Calculated properties

Q: What does HISS give for the (010) surface plane of MnFeB2 in No. 38 (8.7 Å thick)?
A: The density of states within about 0.2 eV of the Fermi level is 0.159 states/eV per atom, the spin polarisation near the Fermi level is 30.06 % and the largest spin moment on one atom is 3.858 μB.